Compound  Symmetry  Case  Functional  Remark  Result
GaInO4Zn  R3m, No. 160  Ca substituting for Ga, ordered structure, -1 charge state, defect concentration 1×10²⁰ cm⁻³, electron-phonon scattering neglected  r²SCAN + T-matrix and Boltzmann transport  this method missed its lab check on dopants that give free carriers; the real, disordered material conducts heat much less well  mean rate of pure mass-difference scattering of phonons by defects at 0.5 THz 0.0010 ns⁻¹; mean rate of pure mass-difference scattering of phonons by defects at 1 THz 0.016 ns⁻¹; mean rate of pure mass-difference scattering of phonons by defects at 1.5 THz 0.080 ns⁻¹; mean rate of pure mass-difference scattering of phonons by defects at 2 THz 0.23 ns⁻¹; mean rate of pure mass-difference scattering of phonons by defects at 3 THz 0.43 ns⁻¹; mean rate of pure mass-difference scattering of phonons by defects at 4 THz 1.8 ns⁻¹
CHCHCHCCHCH* fragmentation step giving CHCHCCH* + C2H2* on an Ru(10-11) slab  -  -  r²SCAN+rVV10//rev-vdW-DF2  not checked against measurements  reaction energy with each species adsorbed separately -0.31 eV
B27-BTi  -  -  PBEsol + Boltzmann transport  the same calculation in r2SCAN missed its lab check  electrical resistivity due to phonon scattering at 295 K, current along a 23.1 μΩ cm; electrical resistivity due to phonon scattering at 295 K, current along b 9.24 μΩ cm; c-axis phonon-limited resistivity at 295 K 20.4 μΩ cm; orientationally averaged phonon-limited resistivity at 295 K 15.0 μΩ cm
H-terminated Si(100)-(2×1) (one H per dimer atom)  -  band of the symmetric C-H stretch of CH3 bonded to N (one mode per cell) at the reacting site after the step Si-H* + Hf(NEtMe)4 → Si-NEtMe* + HfH(NEtMe)3, cell area 1.2 nm²  rev-vdW-DF2  the product may have lower forms  harmonic vibrational wavenumber ν̃ 2866 cm-1
polar orthorhombic HfO2  Pca21, No. 29  W diffusing interstitially, path: the lowest for long-range travel along one line, charge +2  r2SCAN meta-GGA  a rival form or path lies close; a doubtful electronic state; it may have changed its form; not checked against measurements  migration barrier E_m (ε_biaxial = +2%, (001) plane) 3.357 eV
4H-CSi  P63mc, No. 186  F substituting for C neighboring N substituting for C, 4H polytype, charge +1, spin 1/2, on the hexagonal site of C and the quasi-cubic site of C, about C1 symmetry, nucleus: C with 4 Si at 1.88 to 1.91 Å, 4.87 Å from the atom with the most spin  HSE06 hybrid DFT  this charge is never the stable one  A_iso(¹³C) 26.6 MHz; ¹³C anisotropic hyperfine parameter b (A∥ = a + 2b) 3.46 MHz; Voronoi atomic spin population ρ 0.033 electrons; site-projected net spin of s character (PAW sphere) 0.004 electrons; l = 1 component of the spin population in the atom's PAW sphere 0.018 electrons
amorphous In-Ga-Zn oxide (In:Ga:Zn = 10:1:1)  -  O atom (neighbours Ga at 1.87 Å (which has 4 O), In at 2.11 Å (5 O), In at 2.22 Å (5 O)), defect-free, quenched sample 1, 1 eV broadening, energy scale calibrated to ZnO's measured peak  LAK with a full core hole on r²SCAN geometries  such values missed their lab check; a learned potential made the glass  O K-edge absorption onset at a cross section of 0.25 Mb 531.53 eV; O K-edge absorption centroid position in the 528–548 eV window 538.09 eV; O K-edge XANES peak energy (peak 1 of 3) 532.8 eV; O K-edge NEXAFS peak energy (2nd peak out of 3) 535.2 eV; energy of the 3rd of 3 absorption maxima at the oxygen K edge 540.3 eV
amorphous Si3N4 with 4.3 NH2 and 4.3 NH per nm²  -  hexanethiol adsorbed, 1.16 nm² cell  transition-state theory on r²SCAN+rVV10  not checked against measurements; one patch of a glass that a learned potential made; the slab has a lower form  E_a(molecular desorption, 250 °C) in the Arrhenius rate law 0.76 eV; log10 of the desorption prefactor of the molecularly adsorbed species in s⁻¹ at 250 °C 17.9; log10(k_des/s⁻¹) for molecular desorption at 150 °C 8.8; log10(k_des/s⁻¹) for molecular desorption at 250 °C 10.5; log10(k_des/s⁻¹) for molecular desorption at 350 °C 11.7; log10(k_des/s⁻¹) for molecular desorption at 450 °C 12.5
aqueous-phase attack of the HF2⁻ ion that cleaves the Si–N bond of Si(NH2)2(OH)-N(SiH3)2 (a cluster representing silicon nitride)  -  associative pathway, 3 additional explicit waters, etchant concentration 1 mol/L  ωB97M-V/C-PCM//B3LYP-D4  this method missed its lab check; the change with temperature is unreliable; probably overstates the barrier, as another protonated group would leave first; ωB97M-V's Si-N barriers are far below those from measured etch rates  log10 k (Eyring, per bond, k in s⁻¹, 80 °C, 1 M etchant) 2.6
H2O2-induced oxidation in water of the Si–Ge linkage in a Si(GeH3)(OH)2–GeH3 cluster representing SiGe  -  stepwise oxidation mechanism, 3 additional explicit waters, etchant concentration 1 mol/L  PBE0-D3(BJ)/SMD//B3LYP-D4  this method missed its lab check; ωB97M-V's barriers for Ge and SiGe are far above those from measured etch rates  effective activation Gibbs energy at 25 °C (maximum rise above the lowest preceding minimum, reactants included) 82.2 kJ mol⁻¹; log10 k (Eyring, per bond, k in s⁻¹, 25 °C, 1 M etchant) -1.6
amorphous In-Ga-O with In:Ga = 1:1  -  O atom (neighbours Ga at 1.87 Å (which has 3 O), In at 2.26 Å (6 O), In at 2.27 Å (6 O), In at 2.39 Å (6 O); 2.6 Å from the defect) at an O vacancy (charge +1; the missing O was bonded to 1 In and 2 Ga; nearest metals Ga at 1.9 Å, Ga at 2.0 Å, In at 2.5 Å, In at 2.9 Å and Ga at 3.2 Å)  HSE06 on r²SCAN geometries  a learned potential made the glass; it may ionize in a larger cell; this form is never the stable one in HSE06  spin-up minus spin-down s-electron count in the atomic PAW sphere 0.010 electrons; p contribution to the atom's net spin in its projector augmented-wave (PAW) sphere 0.053 electrons
Al(EtCp) adsorbed on Al/Co-terminated CoAl(110)  -  -  rev-vdW-DF2  this method missed its lab check on binding energies  harmonic free energy of adsorption at 10 Pa and 200 °C -1.80 eV; harmonic free energy of adsorption at 10 Pa and 300 °C -1.53 eV; harmonic free energy of adsorption at 10 Pa and 400 °C -1.25 eV
NSn3Zr5  P63/mcm, No. 193  after r2SCAN structural relaxation  r²SCAN + Boltzmann transport with a constant mean free path  this method missed its lab check  normal Hall coefficient at 295 K (low field along a, negative for n-type conduction) 4.68 ×10⁻¹⁰ m³/C; ordinary weak-field Hall coefficient at 295 K with the field along the c axis (negative for electron-like carriers) 10.7 ×10⁻¹⁰ m³/C; ordinary Hall coefficient R_0 in the weak-field limit at 295 K, averaged over directions (negative for electron-like carriers) 6.69 ×10⁻¹⁰ m³/C
θ-Al2O3  C2/m, No. 12  O vacancy defect, charge -1, spin 1/2, on the O site with 3 Al at a mean 1.79 Å, about Cs symmetry, nucleus: Al with 3 O at 1.81 to 1.88 Å and 1 Al at 2.46 Å, 3.04 Å from the atom with the most spin, mean of 2 alike  HSE06 hybrid DFT  the isotropic part lacks core polarization  ²⁷Al Fermi contact coupling A_iso 164 MHz; b(²⁷Al) = (A_∥ − A_iso)/2 23.3 MHz
w-GaN:Sc with Sc at 58.3% of cation sites  -  stress-free, Sc28Ga20N48 SQS supercell, one configuration  DFT (PBEsol)  not checked against measurements  longitudinal sound velocity v_33^D 6.59 km s⁻¹
near-interface oxygen vacancy in a-HfO2/a-InGa3Zn2O8  -  site with 1 Ga and 2 In neighbors in amorphous InGa3Zn2O8, 4.1 Å away from interface 1  r2SCAN meta-GGA  one site in one model; shallow levels aren't counted; a nearby site is lower; a lower structure may be missing  Fermi-level-independent charge state in the band gap of amorphous InGa3Zn2O8 2 e
adsorbed BH2OC(CH3)(CHC(CH3)(O)) on Mo(111)  -  -  r²SCAN+rVV10//rev-vdW-DF2  the same calculation in rev-vdW-DF2 missed its lab check on binding energies  harmonic free energy of adsorption at 10 Pa and 200 °C -2.19 eV; harmonic free energy of adsorption at 10 Pa and 300 °C -1.89 eV; harmonic free energy of adsorption at 10 Pa and 400 °C -1.59 eV
polar orthorhombic Hf0.5Zr0.5O2 (space group 29) with cation-site Ca at 3.12% and compensating O vacancies on 1.56% of the O sublattice  -  single-domain (111) epitaxial film at -2% in-plane biaxial strain, single Zr16Hf15CaO63 SQS, 1 ∥ long axis, 3 ∥ polarization defined relative to the fluorite phase  DFT-LDA  not checked against measurements  stiffness tensor element c11 433 GPa; stiffness tensor element c22 404 GPa; stiffness tensor element c33 383 GPa; stiffness tensor element c23 141 GPa; stiffness tensor element c13 155 GPa; stiffness tensor element c12 190 GPa
am-Ga2O3  -  O atom (bonded to 3 Ga; 3.30 Å from the defect) at an O vacancy holding one H (charge -1; as H on metal; the missing O was bonded to 3 Ga; nearest metals Ga at 1.3 Å, Ga at 1.6 Å, Ga at 2.6 Å, Ga at 3.5 Å and Ga at 3.5 Å)  r2SCAN meta-GGA  not checked against measurements; a learned potential made the glass; metals trap two of the electrons, and in HSE06 such forms are almost never as stable as charge +1; without the cell's charged background, about 0.2 eV higher per unit of positive charge; with the core hole its sign may differ  initial-state contribution to the O 1s binding energy shift from the average over O atoms in the defect-free film -0.54 eV; O 1s binding energy shift in the initial-state approximation, relative to the same atom without the defect -0.68 eV
α-quartz SiO2(0001) with 9.7 geminal silanols per nm², after adsorbing 1.4 HCl per nm²  -  reaction HCl(g) → HCl(surface, split or whole), 1.44 nm² cell  rev-vdW-DF2//r²SCAN+rVV10  not checked against measurements  coverage-averaged reaction energy, 0 → this coverage -0.29 eV; mean energy of reaction for raising the coverage from 0.7 per nm² to this value -0.30 eV
process ZnCl2(OH2)(g) + e⁻ → ZnCl(OH2)(g) + Cl⁺(g) + 2e⁻  -  -  PBE0-D3(BJ)//ωB97X-D3(BJ)  not checked against measurements  0 K thermochemical threshold energy 17.46 eV
a-In-Zn-O (In:Zn = 1:1) containing an O_i defect  -  at a site where it rests at charge 0 as a peroxide ion, with O bonded to In at 2.19 Å, In at 2.23 Å, In at 2.30 Å, and O bonded to Zn at 1.99 Å, In at 2.27 Å  DD-PBE0  a learned potential made the glass; not checked against measurements, and a related check on crystals missed; a single hole may be bound too weakly; one site in one model; includes a lasting rearrangement of the glass  effective correlation energy U -0.89 eV
CrO2⁻ + Cl dissociation channel of electron attachment to an isolated CrO2Cl molecule  -  -  CCSD(T)//ωB97X-D3(BJ)  not checked against measurements; some of this molecule's thresholds have a large triples correction; spin-contaminated  0 K thermochemical threshold energy 1.25 eV
TiO2 (rutile)  -  (100) film strained 50% of the way to the lattice of RuO2, space group Pnn2, the ideal rutile cell's axes  DFT (PBEsol)  not checked against measurements; functionals disagree on how polar it is; the cell is polar, so this may be a frozen ferroelectric's response; undoped rutile TiO2 comes out much too soft  P_ionic from formal oxidation states 23.3 μC/cm²
reactant complex of the gas-phase abstraction Al(CH3CH(CH3)O)(CH3)2 + OH → Al(CH3CH(CH3)O)(CH2)(CH3) + H2O  -  multiplicity = 2  r²SCAN-D4//ωB97X-D3(BJ)  not checked against measurements  enthalpy relative to the separated reactants at 298 K -232.0 kJ mol⁻¹
Ti(HN(CH3)2)(NH2)Cp adsorbed on N/Ti-terminated TiN(100)  -  -  r²SCAN+rVV10//rev-vdW-DF2  the same calculation in rev-vdW-DF2 missed its lab check  formation energy (reference phases: Ti(s), CH4(g), NH3(g), H2(g)) 4.93 eV
SiF4 on AlN(0001) terminated by a 3:1 mix of NH2 and NH3 on the top Al atoms  -  1.00 intact molecules per nm²  RPBE-D3//r²SCAN+rVV10  not checked against measurements; the slab has an unscreened polarization field  E_ad (negative values indicate attraction to the surface) -0.30 eV
CH3CHNCH3 adsorbed on NiAl(110) exposing both Al and Ni atoms  -  -  r²SCAN+rVV10//rev-vdW-DF2  the same calculation in rev-vdW-DF2 missed its lab check  adsorption energy, with more negative values meaning stronger binding -1.09 eV; formation energy E_f with respect to gaseous CH4, NH3 and H2 2.82 eV
bixbyite In2O3  Ia-3, No. 206  O vacancy defect neighboring the H interstitial, overall spin moment 1 μB when the defect charge is +2, 0 μB when it is +1, metastable arrangement when it is +2  DD-r²SCAN  one charge is never the lowest (negative U); the pair isn't bound at some charges; one vibration describes it poorly; from an extrapolated curve; such barriers missed their lab check, and real ones can be far lower  Marcus activation energy for electron capture by the defect in charge state +2 0.03 eV
amorphous Ga-Zn oxide (Ga:Zn = 1:1)  -  O atom (neighbours Ga at 1.85 Å (which has 4 O), Ga at 1.86 Å (3 O), Zn at 2.00 Å (5 O); 3.38 Å from the defect) at an O vacancy (charge +1; the missing O was bonded to 2 Ga and 2 Zn; nearest metals Zn at 1.9 Å, Ga at 2.0 Å, Ga at 2.5 Å, Zn at 2.6 Å and Zn at 3.1 Å)  r2SCAN meta-GGA  a learned potential made the glass; this form is never the stable one in HSE06  spin-up minus spin-down s-electron count in the atomic PAW sphere 0.003 electrons; p contribution to the atom's net spin in its projector augmented-wave (PAW) sphere 0.050 electrons
C2/m β-Ga2O3 with 2.5% Sn substitution on the Ga sublattice (9.5×10²⁰ dopants/cm³)  -  periodic neutral impurity centers, 6 O in the first coordination shell, pristine r2SCAN lattice vectors, non-SOC calculation  r2SCAN meta-GGA  not checked against measurements  E_F − E_C (rigid-band approximation, undoped host at the same electron concentration) 1.043 eV; N(E_F) of the undoped host with rigid bands filled to the same electron concentration 1.7e+21 per eV per cm³
amorphous In-Ga-O with In:Ga = 1:2  -  O atom (bonded to 1 In and 2 Ga; 2.82 Å from the defect) at interstitial H (charge -1; as H on metal; nearest metals In at 1.9 Å, In at 1.9 Å, Ga at 2.7 Å, Ga at 2.8 Å and Ga at 3.3 Å)  HSE06 on r²SCAN geometries  such values missed their lab check; a learned potential made the glass; usually not the lowest form at this charge  ¹⁷O quadrupole coupling constant (C_Q) 5.85 MHz